DFT results

Compound, Case, Theory, Remark, Segregation energy from an interstitial site in bulk IrAl (negative if bound) (most stable site) [eV]
interstitial F at the Σ3 (111)[1-10] symmetric tilt grain boundary in CsCl-type IrAl, one solute atom per 0.62 nm², r²SCAN, not checked against measurements, -3.06